First-principles data

compound; space group; system; theory; remark; substitution energy [eV]
BaNb2O6Sr; I4/mmm, #139; H at the O position (H_O), 1 of 18 replaced; GGA-PBE; -; 5.19
AgBr6CsInRb; F-43m, #216; Ca at the Ag position (Ca_Ag), 1 of 4 replaced; MACE-MPA-0 (machine-learned potential); -; -4.50
Si2GeSn; R3m; Sb substituting for Sn, 1 in 7; GGA-PBEsol; -; 0.49
CsF2K; P4/mmm, #123; Tl at the Cs position (Tl_Cs), 1 of 8 replaced; PET-OMat-S+D3(BJ) (machine-learned potential); -; 1.83
HgS2Te2Zn3; P3m1, #156; I at the Te position (I_Te) (site 1 of 4), 1 of 12 replaced; PET-OMat-S (machine-learned potential); -; 0.24
MoGeSi; I4mm; W substituting for Mo, 1 in 9; SevenNet-0 (machine-learned potential); -; 0.48
antiperovskite Ca3PbO; Pm-3m; Cl substituting for O, 1 in 7; r²SCAN; -; 4.04
CSi7; P-43m, #215; B at the Si position (B_Si) (next to 1 C), 1 of 28 replaced; GGA-PBE; doubtful: it includes the strain energy of another functional's geometry; 0.79